With HSE06, we obtain for a F_O center in rutile TiO2 (charge 0, spin 1/2, about Cs symmetry, nucleus: Ti with 6 O at 1.92 to 2.00 Å, 3.5 Å from the atom with the most spin) (remark: not checked against measurements) a quadrupole coupling constant eQV_zz/h for titanium-47 of -13.5 MHz and a nuclear quadrupole coupling asymmetry η of 0.64.